DFT results

HfS2Se2Sn (Pm), neutral Hf self-interstitial, 24-atom cell, μi = μi(pure element) / PET-OMAD-S+D3(BJ) (machine-learned potential) / formation energy E_f: -3.06 eV
caesium germanium iodide (CsGeI3) (R3m), neutral I vacancy, 45-atom cell, μi = μi(pure element) / r2SCAN+rVV10 (remark: doubtful: it includes the strain energy of another functional's geometry) / formation energy E_f: 2.76 eV
Ag-Cu-Ni-Al compound AgCuNiAl (F-43m), neutral Ag-on-Cu antisite defect, 32-atom cell, μi = μi(pure element) / GGA-PBE / formation energy E_f: 0.43 eV
rutile iridium dioxide, neutral O vacancy, in the oxygen-rich limit, using a cell of 24 atoms / GGA-PBE / formation energy E_f: 3.29 eV
Sr3Zn4Sb4 (C2/m), neutral Zn vacancy, 33-atom cell, from the pure elements / PET-OMat-S (machine-learned potential) / formation energy E_f: -0.59 eV
Ta2NbN3 (tantalum niobium nitride) (P-62c), neutral interstitial O atom, 36-atom cell, μi = μi(pure element) / MACE-MPA-0 (machine-learned potential) / formation energy E_f: -2.20 eV
In3GaO6 (R3), neutral F interstitial, 40-atom cell, from the pure elements / GGA-PBEsol / formation energy E_f: 0.84 eV
C4Si2TaW (P3m1), neutral C vacancy (next to 3 Ta and 1 W), 32-atom cell, μi = μi(pure element) / GGA-PBE / formation energy E_f: 0.31 eV
W3VS8 (tungsten vanadium sulfide) (Pmm2), neutral W self-interstitial, 24-atom cell, μi = μi(pure element) / PBE+D3(BJ) (remark: doubtful: the cells may differ in a second way, such as a distortion that only some of them made, so their differences needn't come from the stated change) / formation energy E_f: 1.46 eV
CdO4SiZn (I212121), neutral Cd vacancy, 28-atom cell, μi = μi(pure element) / r2SCAN+rVV10 (remark: doubtful: it includes the strain energy of another functional's geometry) / formation energy E_f: 6.26 eV
Ca6HfO8 (calcium hafnium oxide) (Fm-3m), neutral O vacancy (6-fold site), 30-atom cell, μi = μi(pure element) / GGA-PBEsol / formation energy E_f: 7.07 eV
ordered GeS0.25Se1.75 (C2), neutral S-on-Se antisite defect (site 3 of 4), 36-atom cell, μi = μi(pure element) / PET-MAD-S 1.6 (machine-learned potential) / formation energy E_f: -0.16 eV
Cd3Hg3Se2Te4 (P3m1), neutral Hg vacancy (site 2 of 3), 36-atom cell, μi = μi(pure element) / GGA-PBE (remark: doubtful) / formation energy E_f: 1.99 eV
LiTiO2 (I41/amd), neutral Li-on-Ti antisite, 32-atom cell, from the pure elements / GGA-PBE / formation energy E_f: 0.05 eV
Ru3RhAl4 (Im-3m), neutral Al-on-Rh antisite, 32-atom cell, from the pure elements / PET-OMAD-S (machine-learned potential) / formation energy E_f: 1.31 eV
ordered InP0.5Sb0.5 (R3m), neutral Sb-on-P antisite defect, 28-atom cell, μi = μi(pure element) / GGA-PBEsol / formation energy E_f: 0.07 eV